r2SCAN gives a Fe atom occupying a C lattice site in Si₂CN₄ (Aea2) a nearest-neighbour Fe–N distance, charge state -3 of 1.76 Å and a displacement of Fe from the lattice site in charge state -3 of 1.22 Å.

HSE06 predicts that a H interstitial defect adjacent to a Sc atom occupying a Hf lattice site in HfZrO₄ (Pc) (polar orthorhombic phase, Hf and Zr in alternate (001) planes, charge +1, spin 1/2, about C1 symmetry, nucleus: O with 2 Zr at 2.04 to 2.14 Å and 1 Hf at 2.15 Å, 2.77 Å from the atom with the most spin) has an isotropic hyperfine parameter a for ¹⁷O of -4.83 MHz, a uniaxial hyperfine constant b of the oxygen-17 nucleus (A∥ = a + 2b) of -4.26 MHz, a ¹⁷O nuclear quadrupole coupling e²Qq/h of 2.19 MHz, an asymmetry parameter η of 0.73, an atomic spin population (Voronoi partitioning) of 0.022 electrons and an integrated s spin density inside the atomic PAW sphere of 0.001 electrons.